- wurtzite AlN co-doped with Zn (16.7% of cation sites) and Ti (16.7% of cation sites), (0001) layer biaxially strained by -3%, one quasi-random Al32Zn8Ti8N48 structure, one polar domain: GGA-PBEsol (remark: the same calculation in r2SCAN+rVV10 missed its lab check) effective piezoelectric coefficient d33,f of a clamped film along the film normal 2.58 pm/V
- HfO2 (Pca2₁) doped with Ce at 6.25% of the cation sublattice, (111)-oriented film, ε = -3% (biaxial), one Hf30Ce2O64 special quasirandom structure, monodomain, x1 along the long cell axis, x3 along P referenced to fluorite: r²SCAN (remark: not checked against measurements) effective piezoelectric coefficient d33,f of a clamped film along the film normal -4.56 pm/V
- polar orthorhombic Hf0.75Zr0.25O2 (space group 29) with cation-site La at 12.5% and compensating O vacancies on 3.12% of the O sublattice, fully relaxed, one Hf21Zr7La4O62 special quasirandom structure (SQS), single-domain, x_1 along the long axis and x_3 along P, with P referenced to fluorite: r²SCAN (remark: not checked against measurements; functionals disagree widely) d33,f piezo coefficient of a clamped thin film (c-axis direction) 8.07 pm/V
- wurtzite Al0.67Sc0.33N containing 8.33 at.% gallium relative to total cations, (0001) layer biaxially strained by -3%, one quasi-random Al28Sc16Ga4N48 structure, one polar domain: LDA (remark: the same calculation in r2SCAN+rVV10 missed its lab check) effective piezoelectric coefficient d33,f of a clamped film along the film normal 5.61 pm/V
- wurtzite AlN with Mg on 8.33% of the cation sites and Hf on 8.33% of the cation sites, (0001) film at -3% biaxial strain, one quasi-random Al40Mg4Hf4N48 cell, single domain: LDA (remark: the same calculation in r2SCAN+rVV10 missed its lab check) effective piezoelectric coefficient d33,f of a clamped film along the film normal 3.78 pm/V
- wurtzite GaN co-doped with Zn (16.7% of cation sites) and Zr (16.7% of cation sites), (0001) layer biaxially strained by -2%, one quasi-random Ga32Zn8Zr8N48 structure, one polar domain: LDA (remark: the same calculation in r2SCAN+rVV10 missed its lab check) effective piezoelectric coefficient d33,f of a clamped film along the film normal 4.45 pm/V
- wurtzite GaN containing 16.7 at.% indium relative to total cations, (0001) layer biaxially strained by 0%, one quasi-random Ga40In8N48 structure, one polar domain: GGA-PBEsol (remark: the same calculation in r2SCAN+rVV10 missed its lab check) effective piezoelectric coefficient d33,f of a clamped film along the film normal 2.43 pm/V
- polar orthorhombic (Pca21) HfO2 with Y on 6.25% of the cation sites and compensating vacancies on 1.56% of the O sites, (111) film at 0% biaxial strain, one quasi-random Hf30Y2O63 cell, single domain, axis 1 the long one and 3 along the polarization as counted from fluorite: r2SCAN+rVV10 (remark: not checked against measurements) effective piezoelectric coefficient d33,f of a clamped film along the film normal -1.76 pm/V
- polar Pca2₁ phase of HfO2 with 6.25 cat.% Al and 6.25 cat.% Nb, (001)-oriented film, ε = -2% (biaxial), one Hf28Al2Nb2O64 special quasirandom structure, monodomain, x1 along the long cell axis, x3 along P referenced to fluorite: r²SCAN (remark: not checked against measurements) effective piezoelectric coefficient d33,f of a clamped film along the film normal -1.57 pm/V
- Hf0.5Zr0.5O2 (Pca2₁) doped with Ti at 6.25% of the cation sublattice, (001)-oriented film, ε = +3% (biaxial), one Hf15Zr15Ti2O64 special quasirandom structure, monodomain, x1 along the long cell axis, x3 along P referenced to fluorite: r2SCAN+rVV10 (remark: not checked against measurements) effective piezoelectric coefficient d33,f of a clamped film along the film normal -9.48 pm/V
- wurtzite GaN containing 8.33 at.% lanthanum relative to total cations, (0001) layer biaxially strained by -3%, one quasi-random Ga44La4N48 structure, one polar domain: r²SCAN (remark: the same calculation in r2SCAN+rVV10 missed its lab check) effective piezoelectric coefficient d33,f of a clamped film along the film normal 1.22 pm/V
- Hf0.5Zr0.5O2 (Pca2₁) doped with C at 12.5% of the cation sublattice, fully relaxed, one Hf14Zr14C4O64 special quasirandom structure (SQS), single-domain, x_1 along the long axis and x_3 along P, with P referenced to fluorite: r2SCAN+rVV10 (remark: not checked against measurements; functionals disagree widely) d33,f piezo coefficient of a clamped thin film (c-axis direction) -1.49 pm/V